hydroxyl-terminated anatase-phase TiO2(001) carrying 4.7 singly coordinated OH groups per nm², after 0.8 OH groups per nm² were each replaced by one Br, A = 1.28 nm² per surface cell / r2SCAN+rVV10 (remark: a rebuilt layer, which a real surface needn't reach; from a provisional projection) / mean ICOHP per Br-Ti bond, added Br with 1 Ti neighbors: -3.41 eV / mean bromine–titanium bond order (ICOBI) for added bromine bound to 1 Ti: 0.74